| Crystal | Space group | Case | Theory | Remark | Result |
|---|---|---|---|---|---|
| wurtzite AlN(0001) sandwiched between short-circuited Hf(0001) electrodes | - | 8 cation planes thick, hcp Hf strained to fit the film, single domain | RPBE on r2SCAN+rVV10 geometries | not checked against measurements; an interface reacted | internal electric field along the film normal (positive along the polarization) 2.3 MV/cm |
| gas-phase dissociative electron attachment e⁻ + ZrCl2(OiPr) → ZrCl(OiPr)⁻ + Cl | - | - | B2GP-PLYP-D3(BJ)//ωB97X-D3(BJ) | not checked against measurements | thermochemical threshold at 0 K 4.38 eV |
| Hg3 Tl1 | Pm3̄m | r2SCAN structure | r2SCAN with spin–orbit coupling + Boltzmann transport with a constant relaxation time | the same calculation in r2SCAN missed its lab check on Hall coefficients for a constant mean free path | ordinary Hall coefficient for ωcτ ≪ 1 at 295 K (RH < 0 for electrons) -4.47 ×10⁻¹⁰ m³/C |
| gas-phase reaction MoO2Br2 + Si(OH)(OSiH3)3 → MoO(OSi(OSiH3)3)(OH)Br2 | - | second reactant: a molecular model of a lone silanol; surface modeled: silica | transition-state theory with Eckart tunneling on r2SCAN-D4//ωB97X-D3(BJ) | not checked against measurements | log10 k at 100 °C (high-pressure limit, k in cm³ molecule⁻¹ s⁻¹) -24.4; log10 k at 200 °C (high-pressure limit, k in cm³ molecule⁻¹ s⁻¹) -23.1; log10 k at 300 °C (high-pressure limit, k in cm³ molecule⁻¹ s⁻¹) -22.2; log10 k at 400 °C (high-pressure limit, k in cm³ molecule⁻¹ s⁻¹) -21.5 |
| aqueous-phase deprotonation [Ru(C₃H₄N₂)(H₂O)₅]³⁺ → [Ru(C₃H₄N₂)(OH)(H₂O)₄]²⁺ + H⁺ | - | ligand, in any protonation state: imidazole | r2SCAN-D4/SMD//B3LYP-D4 with no outer waters and a literature proton hydration energy | the same calculation in ωB97M-V/SMD missed its lab check; the method's mean absolute error on like measurements is 4.0 log units | pKa value at 25 °C -7.2 |
| interstitial H in amorphous In-Zn oxide (In:Zn = 1:2) | - | 156-atom sample no. 5, Fermi level at the conduction band minimum, against ½H2 | HISS | a learned potential made the glass; not checked against measurements; the trap may ionise in a larger cell; includes a lasting rearrangement of the glass | lowest formation energy over all sites for a hydroxyl next to two trapped electrons at charge -1 0.24 eV |
| amorphous In-Ga-Zn oxide (In:Ga:Zn = 5:1:6) | - | Zn atom (bonded to 5 O; 3.88 Å from the defect) at interstitial H (charge -1; as H on metal; nearest metals Zn at 1.7 Å, Zn at 1.7 Å, Zn at 1.8 Å, In at 2.9 Å and Zn at 3.3 Å) | HSE06 on r2SCAN geometries | such values missed their lab check; a learned potential made the glass; usually not the lowest form at this charge; includes a lasting rearrangement of the glass | electric quadrupole interaction constant C_Q(⁶⁷Zn) 22.4 MHz |
| the gas-phase ion-pair formation e⁻ + Hf(OMe)4(CO) → Hf(OMe)3(CO)⁺ + OCH3⁻ + e⁻ | - | - | B2GP-PLYP-D3(BJ)//ωB97X-D3(BJ) | not checked against measurements | thermochemical threshold at 0 K 8.48 eV |
| amorphous Si₃N₄ with 4.3×10¹⁴ cm⁻² NH₂ and 4.3×10¹⁴ cm⁻² NH | - | reaction [C5H7O2]* + Hf(NMe2)4 → NMe2* + [C5H7O2]Hf(NMe2)3 (Hf(NMe2)4 = tetrakis(dimethylamido)hafnium) at a full inhibitor layer of acetylacetone (enol) (bound by Hacac + NH2* → C5H7O2* + NH3; 3.4 per nm²), 1.16 nm² cell | rev-vdW-DF2//r2SCAN+rVV10 | not checked against measurements; from a constrained structure, not a true saddle; its edge-sharing tetrahedra may be unusually reactive; one patch of a glass that a learned potential made; other bonds change too; the slab has a lower form | transition-state level, with the zero of energy at the separated reactants 4.73 eV; activation energy from the adsorbed state 5.58 eV |
| gaseous SiMe2(NHtBu) | - | name: (tert-butylamido)dimethylsilicon | binary-encounter-Bethe (BEB) theory on Hartree-Fock orbitals with an ωB97M-V threshold | not checked against measurements | Maxwellian electron-impact ionization rate coefficient at Te = 2 eV 1.1e-15 m³/s; Maxwellian electron-impact ionization rate coefficient at Te = 3 eV 5.7e-15 m³/s; Maxwellian electron-impact ionization rate coefficient at Te = 5 eV 3.1e-14 m³/s; Maxwellian electron-impact ionization rate coefficient at Te = 10 eV 1.5e-13 m³/s |
| clean Si(111)-2×2 with adatoms | - | band of the Si-B stretch of BH3 bonded to Si (mixed with the motion of the slab's own bonds; one mode per cell) at the reacting site after the step B2H6(g) → BH3* + BH3(g) (at an adatom and the nearest rest atom (bare Si and bare Si)), 1.5 nm² cell | r2SCAN+rVV10 | the product may have lower forms | average bond length for the stretching mode 2.016 Å; Cartesian force constant of the bonded pair projected onto the bond axis 7.0 eV/Å²; band composition (share of the assigned motion) 71 % |
| surface reaction SiFI₃* → SiFI₂* + I* on the Ni-terminated δ-Ni₂Si(100) surface (axes b < a < c) | - | - | harmonic transition-state theory on RPBE//rev-vdW-DF2 | - | log10 of the forward rate coefficient in s⁻¹ at 200 °C 11.6; log10 of the forward rate coefficient in s⁻¹ at 300 °C 11.9; log10 of the forward rate coefficient in s⁻¹ at 400 °C 12.1; log10 of the reverse rate constant in s⁻¹ at 300 °C, per site at unit coverages -5.3; common logarithm of the reaction probability per molecule striking the surface from the gas at 300 °C -2.1 |